crystal & space group & case & method & remark & result \\
\hline
Mo2S2SeTe & Cm & -1% biaxial strain in the (100) plane & r²SCAN+D3(BJ) & - & average volume per atom 20 Å3/atom \\
Rb2AlH5 & P4/mmm & - & r²SCAN & - & electron effective mass m* 0.52 m_e \\
YTiPO & P4/nmm & - & PBEsol+DMFT & - & largest paramagnetic-state d-shell local moment at long times 0.205 μ_B; max. instantaneous d moment 1.617 μ_B; ratio of the quasiparticle effective mass to the band mass 1.217 \\
BeZn$_{3}$S$_{4}$ & Amm2 & - & r²SCAN & - & harmonic average of the effective mass of holes over crystal directions 0.478 m_e \\
PdSbAs & Pmn2$_{1}$ & - & PET-OMat-S (machine-learned potential) & doubtful: it relaxed to a cell whose proportions differ from the given one's by over 8% & Voigt–Reuss–Hill shear modulus 25.32 GPa; E$_{VRH}$ 69.67 GPa; Poisson's ratio ν$_{H}$ in the Hill approximation 0.376; aggregate compressional wave velocity V$_{P}$ 4.070 km/s; polycrystalline shear wave velocity 1.815 km/s; Debye temperature Θ$_{D}$ from the average sound velocity 218.1 K \\
Ca$_{2}$Au & Cmce & - & rev-vdW-DF2 & - & average volume per atom 33 Å3/atom \\
Ba2Al3GaTe8 & P-42m & - & N12 & - & average volume per atom 35 Å3/atom \\
TaMn$_{4}$Ru & F$\bar{4}$3m & +1% biaxial strain in the (111) plane & r²SCAN & - & minimum optical phonon frequency ω$_{min}$ at the Γ point (imaginary modes negative) 98.39 cm-1 \\